Calculated properties

We ran LDA on a SrCaNi3(11-20) slab (P3m1) (8.0-Å-thick slab) and found that its density of states within about 0.2 eV of the Fermi level is 1.177 states/eV per atom.